Computed values

crystal  system  functional  remark  change in apparent activation energy relative to the clean surface, both measured from the gas phase [eV]
reaction Ir(MeCp)(cod)* → Ir(cyclo[CCH2CH2CHCHCH2CH2CH])(MeCp)* + H* on Ir(111) precovered with 3.7 NH per nm²  1.61 nm² cell, cod: 1,5-cyclooctadiene  optB88-vdW//rev-vdW-DF2  the same calculation in rev-vdW-DF2 missed its lab check on clean surfaces' barriers; the layer has a lower arrangement that the search missed; the search may have missed a lower arrangement of the layer; it binds differently on the clean surface; the clean surface's value is doubtful  0.70
surface reaction HCOOH(ads) → HCOO(ads) + H(ads) on Rh(111) precovered with 1.9 ethylcyclopentadienyl groups per nm²  simulation cell of 1.57 nm² in the surface plane  r²SCAN+rVV10//rev-vdW-DF2  the same calculation in rev-vdW-DF2 missed its lab check on clean surfaces' barriers; the slab's lower magnetic state isn't used; the clean surface's cell may differ in width  -0.16